Computed values

| Compound | Space group | Method | Remark | Alloy formation enthalpy from the R-3 parent compounds LaLuO3 and LaYO3 [meV atom⁻¹] |
|---|---|---|---|---|
| La2YLuO6 | R3 | SCAN | doubtful: it includes the strain energy of another functional's geometry | 0.387 |